Simulation summary

## Mo3Pd (Pm-3n, no. 223)
LDA results
density of states within about 0.2 eV of the Fermi level: 1.005 states/eV per atom

## FeSbO4 (I41md, no. 109), +2.4% biaxial strain in the (001) plane, other dimensions held
HSE03 results
calculated smallest direct gap: 2.554 eV
largest spin moment on one atom: 4.177 μB

## Co3Cu (P63/mmc, no. 194)
AM05 results
formation energy: 0.11 eV/atom

## Mn2Ir (C2/m)
r²SCAN results
lattice constant a: 9.260 Å
lattice constant b: 2.613 Å
lattice constant c: 6.055 Å
density: 14.16 g/cm³
mean distance to the nearest neighbour: 2.424 Å
β of the conventional cell: 104.7 °

## Ca2Cu2Cr2TeS5 (Pm, no. 6)
SCAN+rVV10 results
remark: doubtful: it includes the strain energy of another functional's geometry
formation energy: -1.17 eV/atom

## HfPt7 (I4/mmm, no. 139)
LDA results
density of states within about 0.2 eV of the Fermi level: 0.910 states/eV per atom

## Ga4Se3S (Cm, no. 8), +2.25% shear strain between [010] and [100]
MACE-MPA-0+D3(BJ) (machine-learned potential) results
energy relative to the unstrained cell: 0.440 meV/atom
shear stress: 0.260 GPa

## FeTi2Ga2 (P4/mbm, no. 127)
optB88-vdW results
remark: doubtful: it includes the strain energy of another functional's geometry
formation energy: -0.32 eV/atom

## SrV2Al9 (P6/mmm, no. 191)
PBEsol+DMFT results
largest lasting moment of a d shell in the paramagnet: 0.330 μB
largest instantaneous moment of a d shell: 1.932 μB
mass enhancement of the quasiparticles: 1.201

## Pb3HgSe4 (P4/mmm, no. 123)
GFN1-xTB (tight binding) results
elastic constant C44: 18.57 GPa
Poisson's ratio (Hill average): 0.291
longitudinal speed of sound in a polycrystal: 3.939 km/s
transverse speed of sound in a polycrystal: 2.138 km/s
elastic Debye temperature: 241.4 K

## C42H24N16Se2 (P-1, no. 2)
LDA results
formation energy: 0.16 eV/atom

## MgAgAlSe3 (Cm, no. 8), -2% uniaxial strain along [010]
HSE06 results
lattice constant a: 13.82 Å
lattice constant b: 3.981 Å
lattice constant c: 6.100 Å
density: 4.363 g/cm³
mean distance to the nearest neighbour: 2.448 Å
shortest distance from Mg to its first shell of neighbours: 2.529 Å

## Ba3PdO4 (R-3c, no. 167)
r²SCAN results
formation energy: -2.15 eV/atom

## SnPAs2 (R3m, no. 160)
r2SCAN+rVV10 results
remark: without LO-TO splitting
highest zone-center phonon frequency: 357 cm-1

## rhombohedral Ba2BiTaO6, at 12 GPa
PBEsol results
remark: without LO-TO splitting
highest zone-center phonon frequency: 828 cm-1

## AlB2-type CrB2, -1.5% biaxial strain in the (0001) plane
PBEsol results
remark: doubtful
mean in-plane stress, positive in tension: -8.384 GPa

## MnFe4Co2Pd (I4/mmm, no. 139)
rVV10 results
volume: 12.5 Å³/atom

## anti-Ruddlesden–Popper Ca4As2O, +0.75% biaxial strain in the (100) plane
PET-MAD-S 1.6 (machine-learned potential) results
volume: 22.8 Å³/atom

## In2AlGa3Se6 (P-1, no. 2), P-1 order with 20% unlike pairs
HSE06+D3(BJ) results
calculated band gap: 1.57 eV

## Ti2Nb2FeAl7 (Imm2)
r²SCAN results
density: 4.772 g/cm³
mean distance to the nearest neighbour: 2.681 Å
lattice constant a: 3.884 Å
lattice constant b: 3.962 Å
lattice constant c: 23.80 Å
mean distance from the Fe site to its 12 nearest neighbours: 2.698 Å

## CaNiO2 (P4/mmm, no. 123), at 4 GPa
r²SCAN results
net magnetic moment: 0.11 μB/atom

## C2N2O6S2 (C2/c, no. 15)
optB88-vdW results
remark: doubtful
hole mass (harmonic mean over directions): 6.447 m_e

## FePd3B4 (Pmm2), spins up-up-down
AM05 results
remark: doubtful
energy relative to the parallel start: -0.073 meV per Fe atom

## U4ReOsAl6 (P-3m1, no. 164), +3% uniaxial strain along [0001]
MS-B86bl results
density of states within about 0.4 eV of the Fermi level: 1.454 states/eV per atom
spin polarisation near the Fermi level: 48.94 %
largest spin moment on one atom: 2.094 μB

## Sn4H8N2S2 (C2/c, no. 15)
r2SCAN+rVV10 results
lattice constant a: 14.27 Å
lattice constant b: 5.547 Å
lattice constant c: 13.35 Å
density: 3.659 g/cm³
mean distance to the nearest neighbour: 1.769 Å
β of the conventional cell: 98.88 °

## LaRuZn4 (F-43m, no. 216)
r²SCAN results
calculated band gap: 0.00 eV

## IrO2 (Pa-3, no. 205), -1.5% biaxial strain in the (001) plane
r²SCAN results
density of states within about 0.4 eV of the Fermi level: 0.614 states/eV per atom
energy relative to the unstrained cell: 7.258 meV/atom
mean in-plane stress, positive in tension: -7.723 GPa

## Ba3NbO5 (Immm)
PBEsol results
density of states within about 0.2 eV of the Fermi level: 0.452 states/eV per atom

## MgTaIr2 (Fm-3m, no. 225)
r²SCAN results
reflectance at 589 nm: 45.32 %
refractive index at 589 nm: 3.605
extinction coefficient at 589 nm: 2.273
refractive index at 193 nm: 1.419
extinction coefficient at 193 nm: 2.483

## Ti4NiAg (P4/mmm), -1% biaxial strain in the (110) plane
r²SCAN results
calculated band gap: 0.00 eV

## tarbuttite (HZn2PO5)
HSE06@PBE results
calculated band gap: 5.37 eV

## MgZrNi (P-62m, no. 189)
SevenNet-l3i5 (machine-learned potential) results
remark: doubtful: it relaxed to a cell whose proportions differ from the given one's by over 8%
shear modulus (Hill average): 20.98 GPa
Young's modulus (Hill average): 59.16 GPa
elastic constant C11: 126.2 GPa
elastic constant C12: 89.27 GPa
elastic constant C13: 112.1 GPa
elastic constant C33: 133.0 GPa